Calculated properties

| Compound | Symmetry | System | measured | Theory | Formation enthalpy [eV per atom] |
|---|---|---|---|---|---|
| Al1 Fe1 Ru2 Sc2 | Cmcm | - | - | r²SCAN | -0.50 |
| Mg6 O20 Sn7 | P1̄ | - | - | r²SCAN | -2.24 |
| Ca2 O6 Si1 Ti1 | P2₁/c | - | - | r²SCAN | -3.29 |
| YGa3 | Pm-3m | - | - | r²SCAN | -0.54 |
| Ba1 S3 Si1 | Pnma | - | - | r²SCAN | -1.51 |
| B1 O6 Sb3 | P1̄ | - | - | r²SCAN | -1.65 |
| 1T-NiTe2 | P-3m1 | - | formation enthalpy = -21 kcal/mol (298 K) | r²SCAN+rVV10 | -0.24 |
| Mg3 Ni1 O4 | Pm3̄m | - | - | r²SCAN+U+rVV10 | -2.61 |
| Si2As2H7 | P-1 | - | - | r²SCAN | 0.02 |
| Be5 Os1 | F4̄3m | - | - | r²SCAN | -0.18 |
| Al2 As3 In2 Li1 Se2 | I4̄m2 | - | - | r²SCAN+rVV10 | -0.71 |
| Si4TeSe7 | P2 | - | - | r²SCAN | -0.45 |
| B2 N3 Si1 | P6̄ | - | - | r²SCAN | -1.19 |
| Cs2 Pt1 S1 Te2 | P1 | - | - | r²SCAN+rVV10 | -0.92 |
| Ag2 F2 Nb2 O8 W1 | Pc | - | - | r²SCAN | -2.24 |
| Hf1 N8 Y7 | Fm3̄m | - | - | r²SCAN | -1.97 |
| InGa6TcSi8O28 | P1 | - | - | r²SCAN | -2.49 |
| Ni1 O6 V2 | C2/m | - | - | r²SCAN+U | -2.10 |
| H4 O4 Si3 | P2₁/c | - | - | r²SCAN+D4 | -1.63 |
| Ba2ZnTeO6 | Fm-3m | - | - | r²SCAN | -2.21 |
| Ge1 Os2 Ti1 | Fm3̄m | - | - | HSE06 | -0.59 |
| GeS | P63mc | - | GeS (Pnma): formation enthalpy = -69 kJ/mol (298 K) | HSE06+D3 | -0.17 |
| Mo1 S4 W1 | P6̄m2 | - | - | r²SCAN | -0.94 |
| O5 V2 | C2/m | - | O5 V2 (Pmmn): formation enthalpy = -373 kcal/mol, or -2.31 eV/atom (298 K) | r²SCAN+D4 | -2.50 |
| La2 Mo2 O9 | P1 | - | - | r²SCAN | -2.88 |
| B13 Hf2 Sc5 | Pm | - | - | r²SCAN | -0.82 |
| RhPd3In3Ga | P4/nmm | - | - | r²SCAN | -0.55 |
| Fe1 Ru6 Ta5 | Immm | - | - | r²SCAN | -0.35 |
| As2 S3 | P6₃cm | - | As2 S3 (orpiment, P21/c): formation enthalpy = -83 kJ/mol (single crystal, 298 K) | r²SCAN+rVV10 | -0.15 |
| O6 Rh1 Tc2 | P4₂/mnm | non-spin-polarized | - | r²SCAN | -1.40 |
| Cr2 Ir1 Pt1 | Cmcm | - | - | r²SCAN | -0.31 |
| Cr1 Rb4 Se4 | P4₂/nmc | - | - | r²SCAN+rVV10 | -1.16 |